DFT results

HSE06 ΔSCF on r²SCAN geometries run on alpha-quartz SiO2 (space group P3221), C on Si's site next to interstitial O, charge 0, atom: C with 4 O at 1.38 to 1.41 Å, part of the defect (remark: such values missed their lab check) finished: C 1s BE shift referenced to the carbon-on-silicon defect with charge 0 = -0.53 eV
LC-ωPBE-D3(BJ)/SMD//B3LYP-D4 run on aqueous cleavage of the Si-O bond of SiH2(SiH3)-OH (a cluster model of silicon) by HF with H3O⁺, 1 mol dm⁻³ preassociated etchant, 3 further water molecules treated explicitly, direct adduct-free route, not the lowest-lying one located (remark: this method missed its lab check) finished: Gibbs free energy barrier at 25 °C (largest rise from the reactants or any preceding minimum) = 52.0 kJ/mol
DD-PBE0 on HSE06 geometries run on monoclinic ZrO2 (space group P21/c), interstitial C, charge +1, spin 1/2, about C1 symmetry, nucleus: O with 1 C at 1.40 Å and 3 Zr at 2.19 to 2.41 Å, 1.4 Å from the atom with the most spin (remark: this charge is never the stable one) finished: ¹⁷O A_iso = -16.0 MHz, uniaxial hyperfine constant b of the oxygen-17 nucleus (A∥ = a + 2b) = -15.4 MHz, ¹⁷O CQ = -6.86 MHz, Voronoi spin population of the atom = 0.093 electrons
optB88-vdW//rev-vdW-DF2 run on CH2CC adsorbed on Cu(111) (remark: the same calculation in rev-vdW-DF2 missed its lab check) finished: formation energy (reference species: CH4(g), H2(g)) = 5.03 eV